DFT results

With r²SCAN, we obtain for KNaPdH4 (potassium sodium palladium hydride) (space group #119) a ΔE_mix vs. I4/mmm Na2PdH4 and I4/mmm K2PdH4 of 28.38 meV per atom.